Computed values

[rev-vdW-DF2] Hf(HN(CH3)2)(N(CH3)2)(NH2)Cp adsorbed on Hf/N-terminated HfN(100) (remark: some starts fell apart, so it may be short-lived): longest Hf-C bond length within the adsorbate = 2.33 Å, longest C-C bond length within the adsorbate = 1.58 Å